Computed values

Task: estimate the HSE06 result for monoclinic BaGa2LiN2NaO2 (space group P2/m) (temperature: 300).
Answer: largest eigenvalue of the κl tensor at 300 K (HSE06 + BTE) 9.25 W/m·K, average lattice thermal conductivity without isotope scattering at 300 K from the Boltzmann transport equation using HSE06 5.37 W/m·K, relative weight of the four-phonon channel in the scattering of phonons that carry heat, from HSE06-based Boltzmann transport at 300 K 6.0 %, Λ50 at 300 K (phonon BTE, HSE06) 24.7 nm, lattice contribution to the a-axis thermal conductivity at 300 K (HSE06 + BTE) 3.45 W/m·K and lattice thermal conductivity along the b axis at 300 K from the Boltzmann transport equation with HSE06 9.25 W/m·K

Q: What does Meep, on r2SCAN+U with the gap of HSE06 give for orthorhombic CuO3Y (space group Pnma)?
A: The wire-grid polarizer extinction ratio at 365 nm is 18.2 dB and the wire grid polarizer transmission (365 nm) is 69 %.

Q: What does r2SCAN+U give for double perovskite barium manganese tungstate (space group Fm-3m)?
A: The compression modulus is 135 GPa.

Q: What does r2SCAN give for TlSe-type indium monotelluride?
A: The heat of formation is -0.39 eV/atom.
Experimentally, it has a formation enthalpy of -17.2 kcal/mol (298 K).